DFT results

crystal & case & method & remark & energy change from the isolated neutral site and gaseous HF to the final state [eV] \\
\hline
regular Si–O bond in the interfacial region of HfSiO4 on Si(001) & 0.1 Å into the Si from interface 1, the upper (001) face of Si against HfSiO4, total charge 0, reaction: Si-O + HF → Si-F + H-O & r2SCAN+rVV10 & one path at one site in one model; the end is hardly a minimum; not checked against measurements & 1.05 \\